| Formula | Case | Method | Remark | Passivation reaction energy (negative if exothermic) exchanging atoms with O2 molecules and H2 molecules (Fermi level at mid-gap of 4H-SiC) [eV] | Passivation reaction energy (negative if exothermic) from H2O, releasing 1/2 H2 (Fermi level at mid-gap of 4H-SiC) [eV] |
|---|---|---|---|---|---|
| Si dangling bond (backed by three O) with added OH near the interface of SiO2 on the polar faces of 4H-SiC | 4.6 Å deep in amorphous SiO2 measured from interface 1, SiO2 on the (0001) Si face of 4H-SiC | DFT (r2SCAN) | one site in one model; the site was built around H, so may be tight; a lower structure may be missing; not checked against measurements | -5.30 | -2.82 |